Calculated properties

* Hf3TiO8 [P-1], Ti vacancy: r2SCAN with HSE06 band edges (remark: further charges may be stable) emission width at 300 K (electron capture at charge -3) 0.72 eV
* Ga0.633Ir0.367As [F-43m], random alloy: r2SCAN meta-GGA mean nearest neighbour distances (Ga–As) 2.46 Å, mean nearest neighbour distances (Ir–As) 2.38 Å
* Heusler Ru₂TiSn, substitutional indium on the tin site: HSE06 hybrid DFT transition level above valence band (0/-1) 0.00 eV, transition level below conduction band (0/-1) 0.67 eV
* Sn3O4 [P42/mbc]: r2SCAN with HSE06 band edges p type limit above valence band -0.08 eV
* trigonal Cs₂HfF₆ [P3̄m1, No. 164], substitutional strontium on the cesium site, in the growth regime where the defect forms most readily: r2SCAN with HSE06 band edges (remark: further charges may be stable) formation energy with Fermi level in mid gap -1.17 eV
* rhombohedral P₂TeS₆ [R3, No. 146], hydrogen at an interstitial site, in the growth regime where the defect forms most readily: r2SCAN+rVV10 with HSE06 band edges (remark: further charges may be stable) formation energy with Fermi level at valence band top (charge +3) 0.79 eV, formation energy with Fermi level at valence band top (charge +1) 0.03 eV, formation energy with Fermi level at valence band top (charge -1) 2.30 eV
* zircon-type HfSiO₄, complex of a missing oxygen atom and substitutional yttrium on the hafnium site: HSE06 hybrid DFT (remark: some electrons of v_O(-3) may be the host's own) binding energy (positive if they attract) (Fermi level at the conduction band's bottom) -1.53 eV
* Pb6B10O21 [P-1], Tl on Pb's site, site 2i at 0.34 0.14 0.7, in the growth that favours it most: r2SCAN with HSE06 band edges formation energy with Fermi level in mid gap 0.04 eV
* diamond (C), complex of germanium on a lattice site and germanium on a lattice site: HSE06 hybrid DFT (remark: shallow levels aren't counted) highest stable charge 1 e, lowest stable charge 0 e
* trigonal La₂O₂(CN₂) [P3̄m1, No. 164], (101̄0) surface plane, terminated by a half-occupied layer of CN₂, with LaO beneath, from the bulk band edges: HSE06 hybrid DFT ionization potential 6.28 eV
* triclinic HgAlCl₅ [P1̄, No. 2]: r2SCAN+rVV10 exfoliation energy without relaxing the layer 19.0 meV/Å², layer spacing in the crystal 6.70 Å, shortest contact between layers 2.97 Å
* tetragonal Rb₂NaHoF₆ [I4/m, No. 87], interstitial fluorine, in the growth regime where the defect forms most readily: r2SCAN with HSE06 band edges formation energy with Fermi level in mid gap -0.48 eV
* monoclinic AgP₂(101̄) surface [P2₁/c, No. 14], Ag-terminated, with P beneath: r2SCAN meta-GGA calculated gap at face 0.00 eV
* diamond-cubic Ge [Fd3̄m, No. 227], complex of carbon on a lattice site and aluminum on a lattice site: HSE06 hybrid DFT (remark: shallow levels aren't counted) only stable charge -1 e
* monoclinic Zn₂GeSiN₄(001) surface [P2₁, No. 4], N-terminated, with ZnGe beneath: r2SCAN meta-GGA filled surface states above valence top 0.20 eV, empty surface states below conduction bottom 0.37 eV, tensile surface stress averaged over directions -0.3 N/m
* hexagonal Ca₆GaN₅ [P6₃/mcm, No. 193], substitutional lanthanum on the calcium site, in the growth regime where the defect forms most readily: r2SCAN with HSE06 band edges formation energy with Fermi level in mid gap -0.55 eV
* orthorhombic SiO₂ [C222₁, No. 20]: r2SCAN meta-GGA nearest neighbours (Si–O) 1.60 Å
* CaPtIn [Pnma], (100) surface, ending in Ca over In: r2SCAN meta-GGA work function 2.72 eV
* orthorhombic RbI₃ [Pnma, No. 62], missing rubidium atom: r2SCAN+rVV10 with HSE06 band edges transition level above valence band (0/-1) 0.78 eV, transition level below conduction band (0/-1) 1.80 eV
* triclinic Ga₇AlO₁₂(001) surface [P1̄, No. 2], O-terminated, with 2 Ga, O and 2 O beneath, from the bulk band edges: r2SCAN meta-GGA ionization potential 7.38 eV
* monoclinic Na₃ScF₆(101̄) surface [P2₁/c, No. 14], F-terminated, with F beneath, from the bulk band edges: HSE06 hybrid DFT electron affinity 0.49 eV
* cubic Y₃Au₃Sb₄ [I4̄3d, No. 220], substitutional tellurium on the antimony site, in the growth regime where the defect forms most readily: r2SCAN with HSE06 band edges (remark: further charges may be stable) formation energy with Fermi level in mid gap 0.60 eV
* tetragonal Mo₂N(001) surface, Mo-terminated, with N beneath: r2SCAN meta-GGA tensile surface stress averaged over directions 8.0 N/m
* černýite (Cu₂CdSnS₄), substitutional aluminum on the tin site: r2SCAN with HSE06 band edges transition level above valence band (0/-1) 0.06 eV, transition level below conduction band (0/-1) 1.00 eV